compound; space group; case; functional; remark; result
tetragonal (P42/nmc) Hf0.25Zr0.75O2 with Si on 3.12% of the cation sites; -; stress-free, one quasi-random Zr24Hf7SiO64 cell; r²SCAN+rVV10; -; "Si effective coordination number 4.0; average first-shell bond length of Si 1.677 Å; Zr effective coordination number 6.6; average first-shell bond length of Zr 2.147 Å; Hf effective coordination number 6.6; average first-shell bond length of Hf 2.140 Å"
Ge–O bond cleavage in Ge(OH)F2-OSiH3 (a cluster model of SiGe oxide) by aqueous OH⁻; -; 3 further explicit waters, etchant at 1 mol/L, associative path; r²SCAN-D4/SMD//B3LYP-D4; this method missed its lab check; "relative Gibbs energy of intermediate 3 (adduct, 25 °C, separated reactants = 0) -78.8 kJ mol⁻¹; G(TS4) − G(separated reactants) at 25 °C (TS4 involving 2 H transfers) -55.9 kJ mol⁻¹; ΔG(INT4) vs. separated reactants (adduct, 25 °C) -64.5 kJ mol⁻¹; relative free energy ΔG of the Ge–O bond-breaking transition state TS5 at 25 °C (separated reactants taken as zero) -60.6 kJ mol⁻¹; Gibbs free energy of the product complex relative to the separated reactants at 25 °C -93.2 kJ mol⁻¹"
EtCpH adsorbed on Al/Ru-terminated RuAl(110); -; EtCpH: 1-ethylcyclopentadiene; r²SCAN+rVV10//rev-vdW-DF2; "the same calculation in rev-vdW-DF2 missed its lab check; the slab's lower magnetic state isn't used"; "adsorption energy ΔE_ads (exothermic negative) -2.37 eV; E_f (vs. CH4(g), H2(g)) 5.65 eV"
molybdenum; Im-3m, cubic; random distribution of Ir on the Mo sublattice, 12.0 per 100 lattice sites; GGA-PBEsol; -; "typical dNN(Ir–Ir) 2.82 Å; typical nearest-neighbor distance from Ir to Mo 2.66 Å; typical dNN(Mo–Mo) 2.64 Å"